Simulation summary

Compound	Symmetry	Case	Method	Remark	Result
WS2 (2H, freestanding monolayer, 2% biaxial tension) with W in place of one S atom	-	-	dielectric-dependent range-separated hybrid r2SCAN	-	q at EF = E_VBM + Eg/2 0.00 e; q_max (stable charge states) 1 e; minimum stable charge state -1 e
(10-10) surface of fluorinated wurtzite-type ZnO, 11.9 F atoms/nm²	-	ligand transfer F* + Al(CH3)3 → CH3* + AlF(CH3)2, which hands CH3 to a top Zn atom (originally bonded to 4 F and 1 O), cell area 1.34 nm²	r2SCAN+rVV10	the surface is metastable, as it has a lower form	ΔZPE_ads (before reaction) 0.07 eV; ΔE_ZPE for the reaction, from isolated reactants to isolated products 0.03 eV
diamond cubic Si	Fd-3m	B at an interstitial site, charge 0, spin 1/2, about Cs symmetry, nucleus: Si with 4 Si at 2.32 to 2.35 Å, 6.67 Å from the atom with the most spin	r2SCAN on HSE06 geometries	this charge is never the stable one; the isotropic part lacks core polarization	Fermi-contact hyperfine coupling a for silicon-29 -18.1 MHz; ²⁹Si dipolar hyperfine coupling T (A∥ = a_iso + 2T) -1.84 MHz
hydroxylated α-cristobalite SiO2(101) (single silanols, 4.9 OH/nm²)	-	C atom (in a molecule with no bond to the surface; bonded to N and 2 C; C-N 1.36 Å, C-C 1.40 to 1.41 Å) of intact adsorbed benzotriazole, at a coverage of 0.61/nm²	r2SCAN ΔSCF on r2SCAN+rVV10 geometries	its lab check passed, but had no case like this	C 1s core-level binding energy (CLBE, from the surface's pre-adsorption vacuum level, aligned to one measured peak) 291.77 eV